| crystal | space group | system | theory | remark | result |
|---|---|---|---|---|---|
| Mn5Ga6 | Immm | (001) surface, 11.8 Å film | r²SCAN | - | electronic density of states near the Fermi level (within about 0.2 eV) 0.506 states/eV per atom; spin polarization near the Fermi level -31.60 %; largest single-site spin moment (m_max) 3.991 Bohr magnetons |
| gamma-Ba4Ta2O9 | P63/m | P_O (4-fold site), 1 out of 18 | MACE-MPA-0 (machine-learned potential) | - | substitutional energy 4.79 eV |
| trigermanium tetranitride (Ge3N4) | - | film with its surfaces parallel to the (0001) planes, thickness ~8 Å, As replacing the outermost N atoms | r²SCAN | - | E_vac − E_VBM 5.83 eV |
| CaAl2Te4(100) slab | P4/nbm | d_slab = 8.0 Å | HSE06 | - | calculated energy gap 2.76 eV |
| L12 Ni3Ge(311) slab | Pm-3m | d_slab = 4.3 Å | HSE06 | - | work function φ 4.71 eV |
| InGaAl4P2Sb4 | Cm | - | HSE06 | - | heat of formation -0.35 eV/atom |
| Ba2PdSe | R-3m | neutral V_Ba, calculated in a cell of 28 atoms | PBEsol | - | avg. 1NN radial relaxation around the defect (+ outward, − inward) 0.201 Å; maximum host-atom displacement 0.219 Å |
| Ta3Nb13 | Amm2 | Sc substituting for Ta (next to 6 Nb and 2 Ta), 1 in 6 | PBEsol | - | substitutional energy 0.68 eV |
| Hg3S2Te | Cc | (010) surface, 19.4 Å film | PBEsol | - | surface energy 0.20 J/m2 |
| AgIn8 | I4/mmm | (100) surface, 19.6 Å film | GAM | - | work function φ 3.79 eV |
| Mg2LaSi2 | P4/mmm | - | HISS | - | electronic density of states near the Fermi level (within about 0.4 eV) 0.263 states/eV per atom |
| Si8CGe7 | Pm | Ga_Si (site 3 of 8), 1 out of 16 | HSE06 | - | substitutional energy 0.70 eV |
| Ti4CrCN4 | C2/m | neutral V_Ti (next to 2 C and 4 N), calculated in a cell of 30 atoms | r²SCAN | not the ground state | avg. 1NN radial relaxation around the defect (+ outward, − inward) 0.078 Å; maximum host-atom displacement 0.116 Å |
| CaRhFeAs2 | F222 | - | r²SCAN | - | electronic density of states near the Fermi level (within about 0.4 eV) 0.476 states/eV per atom |
| 2H-WTe2 | P63/mmc | - | vdW-DF-C09 | - | mean atomic volume 24.8 A^3/atom |
| UCuSb2 | P4/nmm | Co_Cu, 1 out of 8 | PBEsol | doubtful | electronic density of states near the Fermi level (within about 0.4 eV) 1.694 states/eV per atom; spin polarization near the Fermi level 77.38 %; total spin moment per cell 17.04 Bohr magnetons; largest single-site spin moment (m_max) 2.047 Bohr magnetons |